First-principles data

At the PET-OMat-S (machine-learned potential) level, a neutral missing silver atom (v_Ag) (site 1 of 2) in AgH2SO5 (P-1, No. 2) (36-atom cell, μi = μi(pure element)) shows a defect formation energy of 1.55 eV. According to LDA, NaLiTe(100) surface (Pnma, No. 62) (film 11.4 angstroms in thickness) has an EA of 3.99 eV.